compound & case & method & remark & distortion energy of the surface on adsorption [eV] & E(adsorbate in adsorbed geometry) − E(relaxed free adsorbate) [eV] & interaction energy between the deformed adsorbate and the deformed surface [eV] & nonlocal dispersion component of E_ads [eV] \\
\hline
(3-aminopropyl)triethoxysilane adsorbed on amorphous SiO2 with 4.1 OH per nm² & coverage 0.69 × 10¹⁴ cm⁻², molecular state & r²SCAN+rVV10 & one small patch, and a learned potential made the glass; the surface is metastable, as it has a lower form & 0.42 & 0.13 & -2.38 & -0.66 \\
CoCp2 adsorbed on hydroxylated α-Al2O3(0001), with 15.3 bridging OH per nm² & coverage 0.73 × 10¹⁴ cm⁻², molecular state & r²SCAN+rVV10 & - & 0.02 & 0.02 & -0.79 & -0.42 \\